PET-OMat-S+D3(BJ) (machine-learned potential) predicts that a neutral In interstitial in In3Ga4AlAs8 (space group Cm) (32-atom cell, from the pure elements) has an E$_{form}$ of 2.4 eV. r2SCAN+rVV10 predicts that a neutral vacant O site (next to 1 Al and 1 Mo) in Sr$_3$Al$_2$MoO$_9$ (space group P$\bar{3}$m1, trigonal) (45-atom cell, from the pure elements) (remark: doubtful: it includes the strain energy of another functional's geometry) has an E$_{form}$ of 5.2 eV. AM05 gives a neutral vacant Pb site in BaPb$_2$S$_3$ (space group P$\bar{3}$m1, trigonal) (24-atom cell, from the pure elements) (remark: doubtful: it includes the strain energy of another functional's geometry) an E$_{form}$ of 2.9 eV. PBEsol predicts that a neutral vacant In site in Pt$_5$In (space group C2/m, monoclinic) (36-atom cell, In-rich) has an E$_{form}$ of 2.7 eV. PET-OMAD-S (machine-learned potential) gives a neutral Y self-interstitial in Y$_6$Bi$_2$Sb$_3$Te (space group C2/m, monoclinic) (36-atom cell, from the pure elements) an E$_{form}$ of 3.8 eV. HSE06 predicts that a neutral vacant Hf site (site 3 of 5) in Hf$_5$ZrN$_4$O$_6$ (space group Cm, monoclinic) (32-atom cell, from the pure elements) (remark: doubtful: it includes the strain energy of another functional's geometry) has an E$_{form}$ of 14.4 eV. r2SCAN+D3(BJ)-ATM gives a neutral vacant Si site (site 2 of 3) in Sr$_2$Mg$_5$Si$_3$ (space group P4mm, tetragonal) (30-atom cell, from the pure elements) (remark: doubtful: it includes the strain energy of another functional's geometry) an E$_{form}$ of 1.6 eV. HSE06 predicts that a neutral C interstitial in Ag$_2$GaAl$_6$ (space group C2/m, monoclinic) (27-atom cell, from the pure elements) (remark: doubtful: it includes the strain energy of another functional's geometry) has an E$_{form}$ of 1.5 eV. PET-OMat-S (machine-learned potential) gives a neutral vacant As site (site 3 of 5) in InAl$_7$P$_3$As$_5$ (space group Cm, monoclinic) (48-atom cell, from the pure elements) an E$_{form}$ of 3.7 eV. HSE06 predicts that a neutral vacant Cl site in CsScCdCl$_6$ (space group P312, trigonal) (27-atom cell, from the pure elements) (remark: doubtful: the cell's symmetry or starting geometry may have kept it from a lower structure) has an E$_{form}$ of 3.9 eV. LDA gives a neutral vacant H site (6-fold site) in Rb$_5$H$_3$Cl$_2$ (space group C2/m, monoclinic) (30-atom cell, from the pure elements) (remark: doubtful: it includes the strain energy of another functional's geometry) an E$_{form}$ of 0.7 eV. HSE06 predicts that a neutral vacant N site in LaN$_2$ (space group I4/mmm, tetragonal) (24-atom cell, La-rich) (remark: doubtful: it includes the strain energy of another functional's geometry) has an E$_{form}$ of -2.1 eV.